DFT results

r2SCAN+rVV10 run on zero-bias MIM junction of FE Hf0.5Zr0.5O2(001) (Pca2_1) with W(110) on both sides, 8 cation planes thick, ordered alloy, bcc W strained to fit the film, abrupt single-domain model, polarization counted from cubic fluorite, with Ru in place of the metal of the electrode's first plane at its top interface, polarized toward the top interface, at the interface that the polarization points toward (remark: not checked against measurements; an electrode reconstructed) finished: area-normalised count of contacts from film oxygen to electrode ruthenium = 8.8 per nm², smallest interatomic separation between film-side O and electrode-side Ru = 2.11 Å, mean contact distance between the film's oxygen and the electrode's ruthenium atoms = 2.19 Å, area-normalised count of contacts from film hafnium to electrode ruthenium = 15.1 per nm², smallest interatomic separation between film-side Hf and electrode-side Ru = 2.67 Å, mean contact distance between the film's hafnium and the electrode's ruthenium atoms = 3.24 Å
r2SCAN+rVV10 run on zero-bias MIM junction of FE Hf0.5Zr0.5O2(111) (Pca2_1) with Ru(0001) on both sides, 6 cation planes thick, ordered alloy, hcp Ru strained to fit the film, abrupt single-domain model, polarization counted from cubic fluorite, with Zn in place of all the outermost cations and 1 O removed for each outermost cation at its top interface, polarized toward the top interface, at the interface that the polarization points toward (remark: not checked against measurements; the film reconstructed here) finished: area-normalised count of contacts from film oxygen to electrode ruthenium = 6.6 per nm², smallest interatomic separation between film-side O and electrode-side Ru = 2.04 Å, mean contact distance between the film's oxygen and the electrode's ruthenium atoms = 2.05 Å, area-normalised count of contacts from film zinc to electrode ruthenium = 26.5 per nm², smallest interatomic separation between film-side Zn and electrode-side Ru = 2.49 Å, mean contact distance between the film's zinc and the electrode's ruthenium atoms = 2.76 Å
r2SCAN+rVV10 run on zero-bias MIM junction of FE HfO2(111) (Pca2_1) with Ru(0001) on both sides, 6 cation planes thick, hcp Ru strained to fit the film, abrupt single-domain model, polarization counted from cubic fluorite, with 1/2 O removed for each outermost cation at its top interface, polarized away from the top interface, at the interface that the polarization points toward (remark: not checked against measurements) finished: area-normalised count of contacts from film oxygen to electrode ruthenium = 6.7 per nm², smallest interatomic separation between film-side O and electrode-side Ru = 2.05 Å, mean contact distance between the film's oxygen and the electrode's ruthenium atoms = 2.10 Å, area-normalised count of contacts from film hafnium to electrode ruthenium = 31.2 per nm², smallest interatomic separation between film-side Hf and electrode-side Ru = 2.96 Å, mean contact distance between the film's hafnium and the electrode's ruthenium atoms = 3.34 Å
r2SCAN+rVV10 run on zero-bias MIM junction of FE ZrO2(111) (Pca2_1) with Ru(0001) on both sides, 6 cation planes thick, hcp Ru strained to fit the film, abrupt single-domain model, polarization counted from cubic fluorite, with 1/2 O removed for each outermost cation at its top interface, polarized toward the top interface, at the interface that the polarization points away from (remark: not checked against measurements) finished: area-normalised count of contacts from film oxygen to electrode ruthenium = 10.9 per nm², smallest interatomic separation between film-side O and electrode-side Ru = 1.98 Å, mean contact distance between the film's oxygen and the electrode's ruthenium atoms = 2.18 Å, area-normalised count of contacts from film zirconium to electrode ruthenium = 32.8 per nm², smallest interatomic separation between film-side Zr and electrode-side Ru = 2.92 Å, mean contact distance between the film's zirconium and the electrode's ruthenium atoms = 3.43 Å